gaseous Hf(SiMe3)(OMe)3, name: trimethoxo(trimethylsilyl)hafnium by binary-encounter-Bethe (BEB) theory on Hartree-Fock orbitals with an ωB97M-V threshold (remark: not checked against measurements; Hartree-Fock's electronic state may differ from DFT's) -> total electron-impact ionization cross section at the peak 29.2 Å², electron energy at the ionization cross section maximum 76 eV